Relaxed structures from a DFT study of Ga on Si's site next to O on C's site in SiC (P63mc)

They can include metastable forms and reference structures, such as a clean host or a free molecule. Learned potentials proposed many of the starting structures, and made any amorphous part.

A periodic cell (C199GaOSi199, charge +1), relaxed in HSE06:
400
Lattice="15.3642 0 0 -7.6821 13.3058 0 0 0 20.1129" pbc="T T T"
Si 0 0 0
Si 6.146 0 -0.002
Si -1.537 2.661 0
Si 1.537 2.661 0
Si -3.073 5.323 0
Si 0 5.323 0
Si 3.073 5.323 0
Si 6.146 5.323 -0.001
Si 9.218 5.323 -0.001
Si -4.61 7.984 -0.001
Si 4.609 7.984 -0.001
Si 7.682 7.984 -0.001
Si -6.146 10.645 -0.001
Si 0 10.645 -0.002
Si 6.145 10.645 -0.001
C 0 0 1.886
C 6.146 0 1.884
C 9.218 0 1.884
C -1.538 2.661 1.886
C 1.537 2.661 1.886
C 4.611 2.662 1.882
C 7.682 2.662 1.884
C 10.752 2.662 1.882
C -3.073 5.323 1.886
C 0 5.324 1.886
C 3.073 5.323 1.886
C 6.146 5.323 1.885
C 9.218 5.323 1.885
C -4.61 7.984 1.885
C -1.538 7.985 1.882
C 1.538 7.985 1.882
C 4.609 7.984 1.885
C 7.682 7.984 1.885
C -6.146 10.645 1.885
C -3.073 10.645 1.884
C 0 10.645 1.884
C 3.073 10.645 1.884
C 6.145 10.645 1.885
C -4.609 13.304 1.882
C 4.608 13.304 1.882
Si 0 1.774 2.514
Si 3.078 1.771 2.505
Si 6.147 1.774 2.511
Si 9.217 1.774 2.511
Si 12.286 1.771 2.505
Si -1.537 4.436 2.514
Si 1.536 4.436 2.514
Si 4.61 4.435 2.512
Si 7.682 4.435 2.513
Si 10.754 4.435 2.512
Si -3.073 7.097 2.512
Si 0 7.103 2.506
Si 3.073 7.097 2.512
Si 6.146 7.097 2.513
Si 9.218 7.097 2.513
Si -4.609 9.758 2.513
Si -1.537 9.759 2.511
Si 1.537 9.759 2.511
Si 4.609 9.758 2.513
Si 7.682 9.758 2.513
Si -6.145 12.419 2.512
Si -3.072 12.418 2.511
Si 0 12.419 2.512
Si 3.072 12.418 2.511
Si 6.145 12.419 2.512
C 0 1.775 4.409
C 3.086 1.767 4.393
C 6.148 1.774 4.404
C 9.216 1.774 4.404
C 12.278 1.767 4.393
C -1.536 4.435 4.409
C 1.535 4.435 4.409
C 4.609 4.435 4.406
C 7.682 4.436 4.406
C 10.754 4.435 4.406
C -3.073 7.097 4.406
C 0 7.112 4.393
C 3.072 7.097 4.406
C 6.146 7.097 4.406
C 9.218 7.097 4.406
C -4.609 9.758 4.406
C -1.537 9.761 4.404
C 1.537 9.761 4.404
C 4.609 9.758 4.406
C 7.682 9.758 4.406
C -6.145 12.419 4.406
C -3.071 12.417 4.404
C 0 12.419 4.404
C 3.071 12.417 4.404
C 6.145 12.419 4.406
Si 0 0 5.024
Si 6.147 0 5.024
Si 9.217 0 5.024
Si 1.556 2.65 5.011
Si 13.808 2.65 5.011
Si 4.615 2.66 5.023
Si 7.682 2.662 5.025
Si 10.749 2.66 5.023
Si -3.074 5.323 5.024
Si 0 5.346 5.011
Si 3.073 5.323 5.024
Si 6.146 5.323 5.025
Si 9.218 5.323 5.025
Si -4.61 7.984 5.025
Si -1.538 7.989 5.023
Si 1.538 7.989 5.023
Si 4.61 7.984 5.025
Si 7.682 7.984 5.025
Si -6.146 10.644 5.025
Si -3.073 10.645 5.025
Si 0 10.646 5.024
Si 3.073 10.645 5.025
Si 6.146 10.644 5.025
Si -4.606 13.302 5.023
Si 4.605 13.302 5.023
C 0 0.001 6.916
C 6.147 -0.001 6.912
C 9.216 -0.001 6.912
C 1.631 2.607 6.89
C 13.733 2.607 6.89
C 4.627 2.662 6.915
C 7.682 2.662 6.914
C 10.737 2.662 6.915
C -3.073 5.322 6.916
C 3.072 5.322 6.916
C 6.146 5.323 6.913
C 9.217 5.324 6.913
C 0 5.432 6.89
C -4.611 7.984 6.914
C -1.546 7.999 6.915
C 1.545 7.999 6.915
C 4.61 7.984 6.914
C 7.682 7.984 6.913
C -6.146 10.644 6.914
C -3.073 10.645 6.914
C 0 10.647 6.912
C 3.073 10.645 6.914
C 6.146 10.644 6.913
C -4.6 13.29 6.915
C 4.6 13.29 6.915
Ga 0 3.548 7.341
Si 1.55 0.876 7.524
Si 4.613 0.885 7.536
Si 7.682 0.888 7.539
Si 10.751 0.885 7.536
Si 13.814 0.876 7.524
Si 3.089 3.542 7.524
Si 6.152 3.549 7.538
Si 9.212 3.549 7.538
Si 12.275 3.542 7.524
Si -1.539 6.227 7.524
Si 1.539 6.227 7.524
Si 4.61 6.21 7.538
Si 7.682 6.211 7.54
Si 10.753 6.21 7.538
Si -3.077 8.876 7.538
Si 0 8.875 7.536
Si 3.077 8.876 7.538
Si 6.147 8.87 7.54
Si 9.217 8.87 7.54
Si -4.607 11.526 7.538
Si -1.537 11.532 7.539
Si 1.536 11.532 7.539
Si 4.606 11.526 7.538
Si 7.682 11.53 7.538
C 1.516 0.91 9.431
C 4.606 0.889 9.433
C 7.682 0.888 9.433
C 10.758 0.889 9.433
C 13.847 0.91 9.431
C 3.043 3.555 9.431
C 6.14 3.55 9.433
C 9.224 3.55 9.433
C 12.321 3.555 9.431
C -1.527 6.181 9.431
C 1.527 6.181 9.431
C 4.607 6.209 9.434
C 7.682 6.21 9.434
C 10.757 6.209 9.434
C -3.072 8.865 9.433
C 0 8.867 9.433
C 3.071 8.865 9.433
C 6.145 8.871 9.434
C 9.218 8.871 9.434
C -4.614 11.536 9.433
C -1.537 11.532 9.433
C 1.537 11.532 9.433
C 4.614 11.536 9.433
C 7.682 11.534 9.434
O 0 3.548 9.644
Si 3.078 0.001 10.058
Si 6.147 -0.001 10.055
Si 9.217 -0.001 10.055
Si 12.286 0.001 10.058
Si 1.596 2.627 10.104
Si 13.768 2.627 10.104
Si 4.611 2.657 10.058
Si 7.682 2.66 10.056
Si 10.753 2.657 10.058
Si 3.081 5.327 10.062
Si 6.147 5.324 10.057
Si 9.217 5.324 10.057
Si 12.283 5.327 10.062
Si 0 5.392 10.104
Si -1.534 7.988 10.058
Si 1.533 7.988 10.058
Si 4.611 7.984 10.057
Si 7.682 7.984 10.056
Si 10.753 7.984 10.057
Si -3.072 10.645 10.056
Si 0 10.647 10.055
Si 3.072 10.645 10.056
Si 6.146 10.643 10.057
Si 9.218 10.643 10.057
Si 7.682 13.297 10.062
C 0 -0.001 11.943
C 3.07 0.002 11.941
C 6.145 0.001 11.94
C 9.219 0.001 11.94
C 12.293 0.002 11.941
C -1.53 2.666 11.948
C 1.529 2.666 11.948
C 4.607 2.663 11.941
C 7.682 2.662 11.941
C 10.757 2.663 11.941
C -3.074 5.323 11.944
C 0 5.314 11.948
C 3.073 5.323 11.943
C 6.146 5.323 11.942
C 9.218 5.323 11.942
C -4.61 7.984 11.942
C -1.537 7.981 11.941
C 1.536 7.981 11.941
C 4.61 7.984 11.942
C 7.682 7.984 11.942
C -6.146 10.645 11.942
C -3.074 10.645 11.941
C 0 10.644 11.94
C 3.073 10.644 11.941
C 6.146 10.645 11.942
Si 0 1.761 12.587
Si 3.083 1.768 12.581
Si 6.148 1.773 12.572
Si 9.216 1.773 12.572
Si 12.28 1.768 12.581
Si -1.548 4.442 12.587
Si 1.547 4.442 12.587
Si 4.614 4.437 12.575
Si 7.682 4.436 12.573
Si 10.75 4.437 12.575
Si -3.077 7.1 12.575
Si 0 7.109 12.581
Si 3.076 7.1 12.575
Si 6.147 7.097 12.573
Si 9.217 7.097 12.573
Si -4.61 9.758 12.573
Si -1.537 9.76 12.572
Si 1.536 9.76 12.572
Si 4.61 9.758 12.573
Si 7.682 9.756 12.573
Si -6.145 12.414 12.575
Si -3.071 12.418 12.572
Si 0 12.419 12.571
Si 3.071 12.418 12.572
Si 6.144 12.414 12.575
C 0 1.774 14.466
C 3.071 1.775 14.464
C 6.145 1.775 14.461
C 9.219 1.775 14.461
C 12.293 1.775 14.464
C -1.537 4.436 14.466
C 1.536 4.436 14.466
C 4.609 4.436 14.463
C 7.682 4.436 14.462
C 10.755 4.436 14.463
C -3.073 7.097 14.463
C 0 7.095 14.464
C 3.073 7.097 14.463
C 6.146 7.097 14.463
C 9.218 7.097 14.463
C -4.61 9.758 14.462
C -1.537 9.757 14.461
C 1.536 9.757 14.461
C 4.609 9.758 14.462
C 7.682 9.758 14.463
C -6.146 12.419 14.463
C -3.074 12.419 14.461
C 0 12.419 14.461
C 3.073 12.419 14.461
C 6.146 12.419 14.463
Si 6.146 0 15.085
Si 9.218 0 15.085
Si -1.537 2.661 15.092
Si 1.537 2.661 15.092
Si 4.611 2.662 15.087
Si 7.682 2.662 15.085
Si 10.753 2.662 15.087
Si 0 5.323 15.092
Si 3.076 5.325 15.09
Si 6.147 5.324 15.087
Si 9.217 5.324 15.087
Si 12.288 5.325 15.09
Si -4.611 7.984 15.087
Si -1.539 7.985 15.087
Si 1.538 7.985 15.087
Si 4.611 7.984 15.087
Si 7.682 7.984 15.086
Si -6.146 10.643 15.087
Si -3.074 10.645 15.085
Si 0 10.645 15.085
Si 3.073 10.645 15.085
Si 6.146 10.643 15.087
Si -4.609 13.304 15.087
Si 4.609 13.304 15.087
Si 7.682 13.302 15.09
C 0 0 16.971
C 3.073 0 16.97
C 6.146 0 16.969
C 9.218 0 16.969
C 12.291 0 16.97
C -1.536 2.662 16.972
C 1.536 2.662 16.972
C 4.609 2.661 16.97
C 7.682 2.661 16.969
C 10.755 2.661 16.97
C -3.073 5.323 16.971
C 0 5.322 16.972
C 3.073 5.323 16.971
C 6.146 5.323 16.97
C 9.218 5.323 16.97
C -4.61 7.984 16.97
C -1.536 7.984 16.97
C 1.536 7.984 16.97
C 4.609 7.984 16.97
C 7.682 7.984 16.97
C -6.146 10.645 16.97
C -3.073 10.645 16.969
C 0 10.645 16.969
C 3.072 10.645 16.969
C 6.146 10.645 16.97
Si 1.537 0.886 17.602
Si 4.61 0.887 17.6
Si 7.682 0.887 17.599
Si 10.754 0.887 17.6
Si 13.827 0.886 17.602
Si 0 3.548 17.603
Si 3.074 3.549 17.602
Si 6.146 3.549 17.599
Si 9.218 3.549 17.599
Si 12.29 3.549 17.602
Si -1.537 6.21 17.602
Si 1.537 6.21 17.602
Si 4.61 6.21 17.601
Si 7.682 6.21 17.6
Si 10.754 6.21 17.601
Si -3.074 8.871 17.599
Si 0 8.872 17.6
Si 3.073 8.871 17.599
Si 6.146 8.871 17.6
Si 9.218 8.871 17.6
Si -4.609 11.531 17.599
Si -1.537 11.532 17.599
Si 1.536 11.532 17.599
Si 4.609 11.531 17.599
Si 7.682 11.531 17.601
C 1.536 0.887 19.491
C 4.609 0.887 19.49
C 7.682 0.887 19.49
C 10.755 0.887 19.49
C 13.828 0.887 19.491
C 0 3.548 19.492
C 3.073 3.548 19.491
C 6.146 3.549 19.489
C 9.218 3.549 19.489
C 12.291 3.549 19.491
C -1.537 6.21 19.491
C 1.536 6.21 19.491
C 4.609 6.21 19.491
C 7.682 6.21 19.491
C 10.755 6.21 19.491
C -3.074 8.871 19.489
C 0 8.871 19.49
C 3.073 8.871 19.489
C 6.146 8.871 19.491
C 9.218 8.871 19.491
C -4.61 11.531 19.489
C -1.537 11.532 19.49
C 1.536 11.532 19.49
C 4.609 11.531 19.489
C 7.682 11.532 19.491
Si 3.073 -0.001 20.11
Si 9.218 0 20.111
Si 12.291 -0.001 20.11
Si 4.611 2.662 20.11
Si 7.682 2.662 20.111
Si 10.753 2.662 20.11
Si -1.538 7.985 20.11
Si 1.537 7.985 20.11
Si -3.073 10.645 20.111
Si 3.073 10.645 20.111

A periodic cell (C199GaOSi199, net moment 1 μB), relaxed in HSE06:
400
Lattice="15.3642 0 0 -7.6821 13.3058 0 0 0 20.1129" pbc="T T T"
Si 15.361 0.002 0.003
Si 1.532 2.66 0.004
Si 4.606 2.661 -0.001
Si -0.002 5.322 -0.001
Si 3.07 5.322 0.001
Si 6.143 5.322 -0.001
Si 1.534 7.982 -0.002
Si 4.607 7.983 -0.001
Si 7.68 7.984 -0.002
Si 6.143 10.645 -0.001
C 3.071 0.001 1.882
C 6.141 -0.001 1.882
C 15.36 0.004 1.893
C 1.527 2.659 1.896
C 4.604 2.661 1.885
C 7.675 2.661 1.882
C 10.744 2.661 1.878
C 13.818 2.66 1.887
C -0.004 5.32 1.887
C 3.069 5.321 1.887
C 6.142 5.322 1.885
C 9.213 5.322 1.883
C 12.286 5.322 1.884
C -1.539 7.982 1.884
C 1.533 7.981 1.884
C 4.606 7.983 1.885
C 7.679 7.984 1.884
C 10.751 7.983 1.883
C -3.076 10.644 1.883
C -0.004 10.642 1.882
C 3.068 10.639 1.879
C 6.142 10.645 1.885
C 9.216 10.644 1.882
C 1.528 13.304 1.877
C 4.602 13.3 1.879
Si -0.013 1.777 2.526
Si 3.069 1.772 2.516
Si 6.14 1.772 2.512
Si 9.208 1.771 2.507
Si 12.275 1.767 2.498
Si -1.543 4.437 2.506
Si 1.533 4.435 2.518
Si 4.606 4.434 2.515
Si 7.677 4.434 2.512
Si 10.747 4.434 2.509
Si -3.077 7.098 2.51
Si -0.003 7.096 2.514
Si 3.07 7.096 2.515
Si 6.143 7.097 2.514
Si 9.214 7.097 2.512
Si -4.612 9.758 2.512
Si -1.54 9.756 2.512
Si 1.532 9.755 2.511
Si 4.605 9.757 2.513
Si 7.679 9.759 2.514
Si -6.144 12.417 2.51
Si -3.076 12.418 2.513
Si -0.006 12.416 2.51
Si 3.061 12.412 2.503
Si 6.14 12.418 2.516
C -0.032 1.788 4.445
C 3.066 1.773 4.408
C 6.138 1.771 4.403
C 9.203 1.769 4.398
C 12.263 1.764 4.387
C -1.547 4.436 4.407
C 1.533 4.434 4.411
C 4.607 4.434 4.406
C 7.677 4.434 4.404
C 10.748 4.434 4.402
C -3.077 7.098 4.402
C -0.003 7.092 4.406
C 3.071 7.096 4.406
C 6.144 7.097 4.406
C 9.215 7.097 4.404
C -4.611 9.757 4.403
C -1.54 9.753 4.404
C 1.53 9.752 4.402
C 4.606 9.758 4.405
C 7.68 9.76 4.405
C -6.141 12.418 4.391
C -3.075 12.417 4.403
C -0.009 12.414 4.401
C 3.054 12.408 4.384
C 6.14 12.421 4.406
Si 1.533 2.662 5.034
Si 4.606 2.661 5.03
Si 7.673 2.659 5.025
Si 10.731 2.655 5.014
Si 13.769 2.67 4.961
Si -0.002 5.321 5.026
Si 3.074 5.324 5.03
Si 6.143 5.323 5.028
Si 9.212 5.323 5.024
Si 12.28 5.33 5.017
Si -1.538 7.98 5.027
Si 1.535 7.981 5.028
Si 4.608 7.985 5.028
Si 7.68 7.986 5.027
Si 10.751 7.985 5.025
Si -6.146 10.646 5.025
Si -3.074 10.643 5.026
Si -0.004 10.641 5.025
Si 3.065 10.641 5.023
Si 6.142 10.648 5.029
Si -7.675 13.296 5.029
Si -4.61 13.304 5.029
Si -1.541 13.303 5.026
Si 1.526 13.299 5.022
Si 4.584 13.288 5.018
O 13.544 2.724 6.711
C 1.582 2.649 6.911
C 4.627 2.662 6.915
C 7.679 2.66 6.911
C 10.732 2.653 6.9
C -3.071 5.318 6.904
C 0.009 5.342 6.909
C 3.082 5.326 6.915
C 6.149 5.325 6.914
C 9.217 5.323 6.911
C -4.605 7.978 6.911
C -1.535 7.978 6.913
C 1.54 7.986 6.913
C 4.613 7.987 6.914
C 7.683 7.986 6.913
C -6.135 10.634 6.911
C -3.07 10.639 6.912
C -0.004 10.639 6.911
C 3.061 10.632 6.91
C 6.146 10.653 6.914
C -7.593 13.276 6.875
C -4.586 13.304 6.914
C -1.537 13.303 6.912
C 1.512 13.302 6.908
C 4.513 13.265 6.866
Si 1.558 0.873 7.54
Si 4.62 0.887 7.543
Si 7.674 0.884 7.54
Si 10.734 0.868 7.53
Si 9.206 3.549 7.539
Si 3.098 3.554 7.55
Si 6.152 3.55 7.542
Si 12.222 3.567 7.508
Si -1.533 6.208 7.543
Si 1.551 6.217 7.548
Si 4.616 6.215 7.542
Si 7.682 6.213 7.541
Si 10.752 6.209 7.541
Si -3.07 8.868 7.541
Si 0.003 8.868 7.542
Si 3.073 8.87 7.541
Si 6.148 8.879 7.541
Si 9.223 8.868 7.541
Si -4.602 11.53 7.541
Si -1.536 11.529 7.541
Si 1.531 11.528 7.538
Si 4.591 11.53 7.531
Si 7.698 11.534 7.536
Ga 13.822 0.785 7.577
Si 0.226 3.66 7.641
C 1.544 0.891 9.437
C 4.615 0.888 9.436
C 7.684 0.888 9.433
C 10.757 0.884 9.427
C 3.087 3.55 9.439
C 9.226 3.549 9.43
C 12.317 3.537 9.388
C 6.154 3.551 9.435
C -1.526 6.208 9.433
C 1.545 6.216 9.438
C 4.615 6.213 9.435
C 7.687 6.211 9.433
C 10.762 6.207 9.431
C -3.069 8.869 9.433
C 0.004 8.871 9.434
C 3.078 8.875 9.435
C 6.15 8.875 9.434
C 9.223 8.871 9.433
C -4.605 11.532 9.434
C -1.534 11.531 9.433
C 1.538 11.532 9.432
C 4.612 11.541 9.43
C 7.687 11.54 9.433
C 13.835 0.905 9.535
C 0.026 3.56 9.475
Si 10.764 2.654 10.04
Si -3.062 5.319 10.043
Si 0.007 0.008 10.074
Si 3.078 0.001 10.057
Si 6.149 0 10.056
Si 9.221 0 10.053
Si 12.295 0.008 10.071
Si -1.523 2.661 10.073
Si 1.562 2.658 10.076
Si 4.621 2.661 10.06
Si 7.688 2.661 10.055
Si 0.014 5.34 10.078
Si 3.08 5.325 10.059
Si 6.151 5.325 10.056
Si 9.223 5.322 10.054
Si -4.606 7.984 10.054
Si -1.532 7.985 10.055
Si 1.543 7.99 10.059
Si 4.614 7.988 10.055
Si 7.685 7.987 10.054
Si -6.143 10.648 10.054
Si -3.07 10.645 10.055
Si 0.003 10.646 10.055
Si 3.078 10.651 10.054
Si 6.149 10.653 10.051
C 3.078 0 11.945
C 6.149 0 11.943
C 9.222 0 11.941
C 4.616 2.661 11.946
C 7.687 2.662 11.941
C 10.765 2.664 11.93
C -3.068 5.318 11.932
C 3.077 5.324 11.945
C 6.149 5.324 11.942
C 9.222 5.323 11.939
C -4.606 7.983 11.94
C -1.533 7.984 11.941
C 1.54 7.987 11.945
C 4.613 7.986 11.942
C 7.685 7.985 11.941
C -6.142 10.645 11.942
C -3.07 10.645 11.942
C 0.003 10.645 11.942
C 3.075 10.647 11.942
C 6.149 10.648 11.94
C 12.288 -0.001 11.957
C -1.531 2.676 11.957
C 1.546 2.66 11.956
C 0.004 5.33 11.956
C -7.671 13.304 11.959
Si 0.004 1.775 12.579
Si 3.081 1.772 12.578
Si 6.151 1.774 12.572
Si 9.225 1.775 12.565
Si 12.297 1.776 12.574
Si -1.533 4.441 12.581
Si 1.542 4.437 12.577
Si 4.614 4.436 12.572
Si 7.686 4.436 12.569
Si 10.759 4.435 12.565
Si -3.07 7.095 12.566
Si 0.004 7.103 12.577
Si 3.077 7.099 12.572
Si 6.149 7.098 12.57
Si 9.221 7.097 12.569
Si -4.607 9.758 12.57
Si -1.534 9.759 12.57
Si 1.54 9.76 12.571
Si 4.613 9.761 12.57
Si 7.684 9.76 12.569
Si -6.139 12.418 12.579
Si -3.069 12.419 12.571
Si 0.003 12.42 12.57
Si 3.074 12.419 12.576
Si 6.149 12.421 12.574
C 0.002 1.776 14.469
C 3.077 1.774 14.468
C 6.149 1.774 14.463
C 9.222 1.775 14.459
C 12.293 1.776 14.465
C -1.535 4.44 14.47
C 1.539 4.437 14.468
C 4.611 4.436 14.464
C 7.684 4.436 14.461
C 10.757 4.436 14.459
C -3.071 7.096 14.459
C 0.002 7.1 14.467
C 3.075 7.097 14.464
C 6.147 7.097 14.462
C 9.22 7.097 14.461
C -4.608 9.757 14.462
C -1.535 9.758 14.462
C 1.538 9.759 14.463
C 4.611 9.759 14.463
C 7.684 9.759 14.462
C -6.141 12.418 14.469
C -3.071 12.419 14.464
C 0.002 12.419 14.462
C 3.072 12.418 14.467
C 6.148 12.419 14.466
Si 0.002 0 15.086
Si 3.076 -0.001 15.088
Si 6.147 0 15.083
Si 9.219 0.001 15.083
Si 12.292 0.001 15.084
Si -1.535 2.663 15.087
Si 1.539 2.662 15.088
Si 4.612 2.662 15.086
Si 7.685 2.662 15.081
Si 10.757 2.662 15.083
Si -3.072 5.324 15.085
Si 0.002 5.325 15.088
Si 3.075 5.323 15.086
Si 6.147 5.323 15.083
Si 9.22 5.323 15.081
Si -4.608 7.983 15.082
Si -1.536 7.984 15.084
Si 1.539 7.985 15.085
Si 4.611 7.985 15.084
Si 7.683 7.985 15.082
Si -6.144 10.644 15.085
Si -3.072 10.645 15.083
Si 0.001 10.645 15.083
Si 3.074 10.645 15.085
Si 6.147 10.645 15.084
C 0 0 16.973
C 3.073 0 16.973
C 6.145 0 16.969
C 9.217 0.001 16.969
C 12.291 0 16.97
C -1.537 2.662 16.973
C 1.536 2.661 16.974
C 4.609 2.662 16.972
C 7.682 2.662 16.968
C 10.754 2.662 16.969
C -3.074 5.323 16.971
C 0 5.323 16.973
C 3.073 5.322 16.973
C 6.146 5.323 16.97
C 9.218 5.323 16.968
C -4.61 7.983 16.968
C -1.538 7.983 16.97
C 1.536 7.983 16.971
C 4.61 7.984 16.97
C 7.682 7.984 16.969
C -6.146 10.644 16.972
C -3.073 10.644 16.969
C -0.001 10.644 16.969
C 3.073 10.644 16.97
C 6.146 10.645 16.971
Si 1.536 0.887 17.601
Si 4.609 0.887 17.599
Si 7.681 0.888 17.596
Si 10.754 0.887 17.596
Si 13.827 0.887 17.599
Si 0 3.548 17.601
Si 3.072 3.548 17.602
Si 6.145 3.549 17.598
Si 9.217 3.549 17.596
Si 12.29 3.549 17.598
Si -1.537 6.21 17.599
Si 1.536 6.21 17.6
Si 4.609 6.21 17.599
Si 7.681 6.21 17.597
Si 10.754 6.21 17.598
Si -3.074 8.871 17.598
Si -0.001 8.87 17.598
Si 3.073 8.87 17.598
Si 6.145 8.871 17.599
Si 9.218 8.87 17.598
Si -4.61 11.531 17.599
Si -1.537 11.532 17.597
Si 1.536 11.532 17.596
Si 4.609 11.531 17.597
Si 7.682 11.532 17.6
C 1.534 0.887 19.494
C 4.607 0.887 19.49
C 7.678 0.888 19.487
C 10.752 0.887 19.488
C 13.825 0.886 19.491
C -0.003 3.547 19.494
C 3.069 3.547 19.495
C 6.142 3.549 19.49
C 9.214 3.549 19.487
C 12.288 3.548 19.49
C -1.539 6.209 19.491
C 1.534 6.208 19.492
C 4.607 6.209 19.491
C 7.679 6.21 19.489
C 10.752 6.209 19.49
C -3.075 8.87 19.49
C -0.002 8.869 19.489
C 3.071 8.868 19.489
C 6.144 8.87 19.491
C 9.216 8.87 19.489
C -4.611 11.531 19.49
C -1.539 11.531 19.489
C 1.534 11.531 19.488
C 4.607 11.53 19.488
C 7.68 11.533 19.493
Si 3.072 0 20.111
Si 6.143 0 20.11
Si 9.214 -0.001 20.106
Si 7.678 2.661 20.109
Si 10.749 2.661 20.106
Si 13.824 2.66 20.11
Si 9.215 5.322 20.109
Si 12.288 5.322 20.109
Si -1.539 7.983 20.11
Si 10.752 7.984 20.11
Si -3.075 10.644 20.111
Si -0.003 10.644 20.109
Si 3.07 10.642 20.108
Si 9.217 10.644 20.11
Si 4.605 13.303 20.108
